Within rev-vdW-DF2 on r²SCAN+rVV10 geometries, the reaction Ge-Se + HCl → Ge-Cl + H-Se of one molecule with one Ge-Se bond in GeSe2 with an amorphous structure (one bond chosen as representative, 2.36 Å long, coordination 4 Se at the attacked Ge and 2 Ge at the leaving Se, angle at that Se 102°) (remark: not checked against measurements; a learned potential made the glass) is found to have an initial-state energy (molecule next to the bond) referenced to the free gas and the bare glass of 0.40 eV.